Computed values

We ran GGA-PBEsol on FeMo5Co (Amm2) and found that its density of states within about 0.4 eV of the Fermi energy is 1.102 states/eV per atom, its spin polarization near the Fermi level is -1.85 % and its maximum site-projected spin moment is 2.141 μ_B.

We ran r²SCAN on the (010) surface of InAl2P2As (Cm) (6.0 Å film) and found that its E_surf is 0.91 J/m2.

When Fe1 O1 Pd1 Te1 (P4/nmm, #129) is calculated with r²SCAN, the density of states within about 0.2 eV of the Fermi energy is 0.582 states/eV per atom, the spin polarization near the Fermi level is -20.34 % and the maximum site-projected spin moment is 3.475 μ_B.

When a Hf dopant on a Ca site in calcium rhodium copper antimonide (Ca2Rh3CuSb4) (C222, #21) (1 in 6) is calculated with HSE, the density of states within about 0.4 eV of the Fermi energy is 0.389 states/eV per atom.

When an Au dopant on a W site in tungsten aluminum oxide (WAlO4) (C2/m, #12) (1 in 6) is calculated with r²SCAN, the calculated occupied-unoccupied gap is 0.754 eV.

When a freestanding sheet of cobalt iodide (CoI3) (R-3, #148) (2 layers) is calculated with HSE12s+SOC, the VBM depth below vacuum is 5.67 eV.

We ran vdW-DF3-opt2 on a (001)-oriented surface of Zr8Cu intermetallic (I4/mmm, #139) (4.2 Å film) and found that its density of states within about 0.2 eV of the Fermi energy is 1.136 states/eV per atom.

When an In dopant on a Zn site in lanthanum zinc nickel germanide (LaZnNiGe2) (I-4m2, #119) (1 in 5) is calculated with optB88-vdW, the density of states within about 0.4 eV of the Fermi energy is 0.283 states/eV per atom.

When Ta2WMo (P4/mmm) is calculated with PET-MAD-S 1.6 (machine-learned potential), the lowest optical phonon frequency at Γ (imaginary shown as negative) is 100.5 cm-1.

We ran r2SCAN+SOC on a neutral Ta antisite on the Nb site (site 1 of 2) in tantalum niobium carbide (TaNb4C5) (R-3m, #166) (40-atom cell) and found that its density of states within about 0.4 eV of the Fermi energy is 0.342 states/eV per atom.

When the (110) surface of Rh8Cu (I4/mmm) (11.3 Å film) is calculated with HSEsol, the vacuum work function is 5.20 eV.

When S2 Te4 Zr3 (R3, #146) is calculated with LDA, the density of states within about 0.4 eV of the Fermi energy is 0.291 states/eV per atom.